Calculated properties

formula & space group & case & method & H adsorption energy (r2SCAN) [eV] & S adsorption energy (r2SCAN) [eV] & r2SCAN adsorption energy of H relative to that of S [eV] \\
\hline
Ni$_{2}$Zn$_{3}$Si & Fd-3m & (111) slab, slab: large & r2SCAN & -0.62 & -2.18 & 1.55 \\